Computed values

1. α-cristobalite SiO<sub>2</sub>(101) surface with 4.9 Cl atoms per nm², surface Si atom (bonded to 3 O, and to C of the adsorbate; 2.3 Å below the adsorbate-free surface's top heavy atom) beside reacted AlMe2Cl (split into CH3AlCl2 (with Cl from the slab, on Cl) and CH3 (on Si)), adsorbate coverage of 0.61 per nm²: r²SCAN+rVV10 (remark: other products may be lower) min. Si-O bond distance 1.63 Å, distance from Si to its farthest bonded O neighbor 1.64 Å, Si–C bond length to the adsorbate 1.83 Å
2. (0001) surface of ruthenium with every fcc hollow occupied by one hydrogen atom, Si atom (bonded to 3 O and C) of intact adsorbed (3-aminopropyl)triethoxysilane, adsorbate coverage of 0.63 per nm²: r²SCAN+rVV10 (remark: at best metastable, as a reacted form is lower) min. Si-O bond distance 1.63 Å, distance from Si to its farthest bonded O neighbor 1.64 Å, length of the Si–C bond 1.86 Å, Δz above the uppermost heavy atom of the adsorbate-free surface 5.0 Å